With r2SCAN, we obtain for monoclinic SrCaMnBiO6 [Cm] a net magnetization of 0.33 μ_B/atom. Calculations on the rhombohedral Co4ZnGa3 (10-10) surface [R-3m] (5.8-Å-thick slab) with PBEsol yield a net magnetization of 0.23 μ_B/atom. Calculations on orthorhombic Mg4TiIn [Amm2] with TASK yield a net magnetization of 0.52 μ_B/atom. Calculations on the rhombohedral Fe3Co2Ni2 (11-20) surface [R3m] (6.2-Å-thick slab) with LDA yield a net magnetization of 1.87 μ_B/atom.